DFT results

* Lu3Hf13AsTe31 in P3m1, (0001) surface plane: r²SCAN surface energy 0.05 J/m2